Q: What does r2SCAN give for ScNbSi2O8 in I-4m2, no. 119 (remark: signs depend on the cell's orientation)?
A: The piezoelectric strain coefficient (d15) is 5.7 pC/N and the piezoelectric strain coefficient (d31) is 0.9 pC/N.

Q: What does r2SCAN give for the magnesium tantalum sulfide MgTa2S4 in Imm2, no. 44 (300 K)?
A: The lattice thermal conductivity is 15 W/(m K), the isotopically pure lattice thermal conductivity is 15 W/(m K), the lattice thermal conductivity in 100 nm grains is 8.4 W/(m K), the lattice thermal diffusivity is 7.8 mm²/s, the isochoric heat capacity is 1.98 MJ/(m³ K) and the heat capacity weighted anharmonic linewidth percent of frequency is 1.2.

Q: What does HSE06 with spin–orbit coupling give for holes in Hg2CdTeSe2 in Cmc21, no. 36?
A: The highest power factor over relaxation time (300 K) is 4.7 ×10¹⁰ W/(m K² s), the highest power factor over relaxation time (600 K) is 13 ×10¹⁰ W/(m K² s) and the highest power factor over relaxation time (900 K) is 24 ×10¹⁰ W/(m K² s).

Task: estimate the r2SCAN result for the gadolinium yttrium oxide GdY3O6 in C2, no. 5 (600 K).
Answer: median free path (heat carriers) 61 nm, median speed (heat carriers) 3.1 km/s and median lifetime (heat carriers) 15 ps